DFT results

Ge5S6 (R-3m)
functional: r²SCAN+D4
crystallographic density Dx: 4.06 g/cm3
signed distance to the hull of all other phases (positive above): 112 meV/atom
density of states at the Fermi energy: 0.18 per eV per atom

Ca3YZn4 (P4/mmm)
functional: DFT (r2SCAN)
crystallographic density Dx: 4.08 g/cm3
signed distance to the hull of all other phases (positive above): 25 meV/atom
crystal binding energy relative to isolated atoms: 2.30 eV/atom
density of states at the Fermi energy: 0.60 per eV per atom

AgZn2AlSe4 (I-42m)
functional: r²SCAN+rVV10
crystallographic density Dx: 5.17 g/cm3
signed distance to the hull of all other phases (positive above): 10 meV/atom
crystal binding energy relative to isolated atoms: 3.39 eV/atom

WC-type NbN (P-6m2)
functional: DFT (r2SCAN)
crystallographic density Dx: 8.18 g/cm3
signed distance to the hull of all other phases (positive above): 5 meV/atom
density of states at the Fermi energy: 0.084 per eV per atom
observed: NbN (fcc, Fm-3m): density 8.47 g/cm³

KCrV2O7 (P2/c)
functional: r²SCAN+U
crystallographic density Dx: 3.84 g/cm3
signed distance to the hull of all other phases (positive above): 2 meV/atom

Ca2Pd2Bi (Fdd2)
functional: DFT (r2SCAN)
crystallographic density Dx: 6.97 g/cm3
signed distance to the hull of all other phases (positive above): 108 meV/atom
crystal binding energy relative to isolated atoms: 3.66 eV/atom
density of states at the Fermi energy: 0.63 per eV per atom

Na2Er2B2SeO10 (P2_1/c)
functional: DFT (r2SCAN)
crystallographic density Dx: 5.53 g/cm3
signed distance to the hull of all other phases (positive above): 94 meV/atom

Y2ZnTe (Cmcm)
functional: DFT (r2SCAN)
crystallographic density Dx: 5.78 g/cm3
signed distance to the hull of all other phases (positive above): 22 meV/atom
crystal binding energy relative to isolated atoms: 3.97 eV/atom
density of states at the Fermi energy: 0.63 per eV per atom

NdMgGa (P-62m)
functional: DFT (r2SCAN)
crystallographic density Dx: 5.45 g/cm3
signed distance to the hull of all other phases (positive above): -60 meV/atom
density of states at the Fermi energy: 0.11 per eV per atom

Er2Mn2C3 (C2/m)
functional: DFT (r2SCAN)
crystallographic density Dx: 8.77 g/cm3
signed distance to the hull of all other phases (positive above): 23 meV/atom
density of states at the Fermi energy: 0.34 per eV per atom

Sr2Au3As (Imm2)
functional: DFT (r2SCAN)
crystallographic density Dx: 9.28 g/cm3
signed distance to the hull of all other phases (positive above): 32 meV/atom
crystal binding energy relative to isolated atoms: 3.67 eV/atom
density of states at the Fermi energy: 0.20 per eV per atom

ZnAl2O4 spinel (Fd-3m)
functional: r²SCAN+U
crystallographic density Dx: 4.62 g/cm3
signed distance to the hull of all other phases (positive above): -66 meV/atom
observed: density 4.58 g/cm³ (spinel)

Fe6GaAl (Cmmm)
functional: DFT (r2SCAN)
crystallographic density Dx: 7.42 g/cm3
signed distance to the hull of all other phases (positive above): 7 meV/atom
crystal binding energy relative to isolated atoms: 4.45 eV/atom
density of states at the Fermi energy: 0.40 per eV per atom

Sc4InN3 (P6_3/mmc)
functional: DFT (r2SCAN)
crystallographic density Dx: 4.93 g/cm3
signed distance to the hull of all other phases (positive above): -2 meV/atom
crystal binding energy relative to isolated atoms: 5.88 eV/atom
density of states at the Fermi energy: 0.24 per eV per atom

Ca3Cu2O5 (Immm)
functional: r²SCAN+U
crystallographic density Dx: 4.48 g/cm3
signed distance to the hull of all other phases (positive above): 6 meV/atom

Hf3B4 (Immm)
functional: DFT (r2SCAN)
crystallographic density Dx: 11.84 g/cm3
signed distance to the hull of all other phases (positive above): 9 meV/atom
crystal binding energy relative to isolated atoms: 7.17 eV/atom
density of states at the Fermi energy: 0.24 per eV per atom